First-principles data

Task: estimate the PBEsol result for the CoGe₃Ti₄(101) surface in I4/mcm (thickness t = 6.6 Å).
Answer: DOS near EF (about ±0.2 eV) 1.120 states/eV per atom

Task: estimate the HSE06+D3(BJ) result for HfSe₂Te₂Zr in P-3m1.
Answer: DOS near EF (about ±0.4 eV) 0.087 states/eV per atom

Q: What does TM give for the K₂Se₅(110) surface in C2/m (thickness t = 12.3 Å)?
A: The valence band maximum below the vacuum level is 3.5 eV.

Q: What does PBEsol give for B substituting for N (next to 1 Hf and 5 Ti) in HfTi3N4 in I4/mmm (1 in 16)?
A: The energy of substitution is 2.6 eV.

Q: What does TM give for ClHK₂O in P2₁/m?
A: The effective mass of electrons is 0.47 mₑ.

Q: What does mBEEF give for Hf substituting for Zr (site 1 of 3) in Zr5TiN6 in C2/m (1 in 15) (remark: doubtful: it includes the strain energy of another functional's geometry)?
A: The energy of substitution is 0.0 eV.

Q: What does HISS give for the Cl₅Cs₂Tl₃(100) surface in C2/m (thickness t = 6.7 Å)?
A: The calculated lowest direct bandgap is 4.574 eV.

Task: estimate the PBEsol result for HgTe₂Zn in Cm.
Answer: lattice constant a 7.678 Å, cell length b 4.441 Å, cell parameter along the c axis 14.68 Å, density 6.914 g/cm³, average nearest-neighbor distance 2.701 Å and average distance between Zn and its 4 nearest neighbours 2.674 Å

Q: What does r2SCAN give for MgCu4In in F-43m?
A: The DOS near EF (about ±0.4 eV) is 0.382 states/eV per atom.

Task: estimate the HSE06 result for a neutral germanium-site vacancy (site 1 of 6) in Ge₆Si₅Sn₅ in P3m1 (calculated in a cell of 64 atoms).
Answer: DOS near EF (about ±0.4 eV) 0.111 states/eV per atom

Task: estimate the HISS result for the BaLa₃(110) surface in P4/mmm (thickness t = 10.5 Å).
Answer: work function φ 2.4 eV

Task: estimate the PBEsol result for GaMn₈Zr₃ in P3m1 (remark: doubtful).
Answer: DOS near EF (about ±0.4 eV) 1.199 states/eV per atom, spin polarization near the Fermi level 3.02 % and largest on-site spin moment 0.827 μB

Task: estimate the HSE06 result for a slab model of the (001) surface of InTi₃ (~10 Å thick ({10-10} of the parent hexagonal lattice), outermost In replaced by Al).
Answer: calculated E_gap 0.0 eV

Q: What does HSE06 give for ILi₂O₆Y in R-3?
A: The ΔHf is -1.8 eV per atom.

Task: estimate the PBEsol result for Al₂Co₄NbTi in P4/mmm.
Answer: net spin moment 0.4 μB/atom

Q: What does r2SCAN give for the Ba₂MoO₄(001) surface in I4/mmm (thickness t = 6.7 Å) (remark: doubtful: the cell, or its vacuum, may be too small for this result)?
A: The work function φ is 1.4 eV.